Simulation summary

GeOF2 (P3_121) / HSE06 / average volume per atom: 16.3 Å^3/atom